Calculated properties

According to r2SCAN meta-GGA, AlSc2RhS6 in R-3, no. 148 has a crystallographic density D_x of 3.619 g cm⁻³, an average nearest-neighbor distance of 2.447 angstrom, a lattice parameter a of 6.294 angstrom, a c of 16.54 angstrom, a mean interatomic distance between aluminum and its 6 nearest neighbouring atoms of 2.443 angstrom and a mean interatomic distance between scandium and its 6 nearest neighbouring atoms of 2.563 angstrom.